Computed values

bare (10$\bar{1}$0) face of GaN, Cl atom (bonded to Cl) of intact adsorbed Cl2, at a coverage of 1.01/nm² by r²SCAN ΔSCF on r²SCAN+rVV10 geometries (remark: not checked against measurements; at best metastable, as a reacted form is lower) → initial-state contribution to the Cl 2p3/2 core-level shift relative to Cl bonded to Cl in gas-phase Cl$_{2}$ -2.22 eV